[HSE06 hybrid DFT] ferroelectric orthorhombic hafnium oxide, oxygen divacancy (V_{O}–V_{O}), charge -1, spin 1/2, on the O site with 4 Hf at a mean 2.18 Å and the O site with 4 Hf at a mean 2.18 Å, about C1 symmetry, nucleus: Hf with 5 O at 2.04 to 2.26 Å, 3.26 Å from the atom with the most spin (remark: hardly checked against measurements for such a metal; this charge is never the stable one; the electron may be partly the host's own; the orbital term is left out, and may be large; the isotropic part lacks core polarization): principal ¹⁷⁷Hf hyperfine value (smallest in size) = 74.6 MHz, principal ¹⁷⁷Hf hyperfine value (middle in size) = 76.6 MHz, principal ¹⁷⁷Hf hyperfine value (largest in size) = 94.0 MHz